Crystal & Space group & Case & Functional & Remark & Electron work function [eV] \\
\hline
HfZrS2Te2 & P2/m & sheet, 3 layers & r²SCAN+D3(BJ)-ATM & doubtful & 5.1 \\
FePd2Cu & I4/mmm & (100) surface, 9.7 Å film & TASK & - & 4.1 \\
Sr3Mg2Au3Sn(010) surface & #38 & thickness t = 13.5 Å & r2SCAN meta-GGA & - & 2.8 \\
TiIrPdCu(110) surface & #216 & thickness t = 8.5 Å & rev-vdW-DF2 & doubtful: the cells may differ in a second way, such as a distortion that only some of them made, so their differences needn't come from the stated change & 4.8 \\
Y3Rh(100) surface & #62 & thickness t = 10.6 Å & mTASK & - & 2.6 \\
Fe4Pt5Ni(110) surface & #123 & thickness t = 7.6 Å & r2SCAN meta-GGA & - & 5.0 \\
Pd6CuGa5(001) surface & #10 & thickness t = 6.1 Å & HSE06 hybrid DFT & - & 4.6 \\
MgLu2Ge2(100) surface & #127 & thickness t = 10.6 Å & HSE06 hybrid DFT & - & 3.1 \\
Zr3IrRh2Zn3(10-10) surface & #189 & thickness t = 18.8 Å & HSE06 hybrid DFT & - & 3.8 \\
NbWS2Te2 & - & two-dimensional (2D) nanosheet & BEEF-vdW & doubtful & 5.2 \\
Ta5Rh4Pd(101) surface & #123 & thickness t = 5.6 Å & r2SCAN meta-GGA & - & 4.2 \\
PdCuGa & I4mm & (100) surface, 7.7 Å film & BEEF-vdW & - & 4.7 \\
IrRh2Zn(100) surface & #119 & thickness t = 3.8 Å & HSE06 hybrid DFT & - & 4.8 \\
BaSrIrGa(11-20) surface & #160 & thickness t = 4.3 Å & r2SCAN meta-GGA & - & 2.4 \\
Ba3Mg2(101) surface & #123 & thickness t = 12.6 Å & DFT-LDA & - & 1.4 \\
Mn2RuSn(110) surface & #216 & thickness t = 6.4 Å & r2SCAN meta-GGA & - & 4.4 \\